Computed values

Sc$_2$Ti$_2$Ni$_8$AlGa$_3$ (Cm, no. 8) by r²SCAN → ΔH$_f$ -0.55 eV/atom
RbAuO (I4/mmm) by r²SCAN → ΔH$_f$ -0.94 eV/atom
Li$_6$Ba$_4$TaNbN$_8$ (C2, no. 5) by HSE06 → ΔH$_f$ -0.93 eV/atom
perovskite CaTiO$_3$ (Pnma, no. 62) by HSE06 → ΔH$_f$ -3.32 eV/atom [measured: formation enthalpy = -1660.6 kJ/mol (298 K)]
AgCd$_2$GaSe$_4$ (Cm, no. 8) by r²SCAN → ΔH$_f$ -0.60 eV/atom
HfCoAl$_2$ (Cmcm, no. 63) by GGA-PBEsol → ΔH$_f$ -0.55 eV/atom
Cs2Zn3Cd5P2As4 (Fmm2) by SevenNet-l3i5 (machine-learned potential) → ΔH$_f$ -0.24 eV/atom
Na$_4$Cd$_4$As$_3$P (P$\bar{4}$3m, no. 215) by LDA → ΔH$_f$ -0.35 eV/atom
Zr$_4$OsRu$_3$Fe$_4$Sn$_4$ (P$\bar{4}$3m, no. 215) by HSE06 → ΔH$_f$ -0.28 eV/atom
NbRh5 (Cmmm) by HSE06 (remark: doubtful: it includes the strain energy of another functional's geometry) → ΔH$_f$ -0.47 eV/atom
Sr$_2$Ir$_2$Si (C2/c, no. 15) by GGA-PBEsol → ΔH$_f$ -0.54 eV/atom
GaAl$_2$BN$_4$ (I$\bar{4}$, no. 82) by WC (remark: doubtful: it includes the strain energy of another functional's geometry) → ΔH$_f$ -1.01 eV/atom
Ca$_2$Cu$_2$Ga (C2/c, no. 15) by r²SCAN+D3(BJ) → ΔH$_f$ -0.28 eV/atom
HfZrVTe$_4$Se$_2$ (P1, no. 1) by r²SCAN+D3(BJ) → ΔH$_f$ -0.95 eV/atom
A15 Nb$_3$Au by MACE-MPA-0 (machine-learned potential) → ΔH$_f$ -0.10 eV/atom
MgLa$_6$Sn (P4/mmm, no. 123) by r²SCAN → ΔH$_f$ -0.29 eV/atom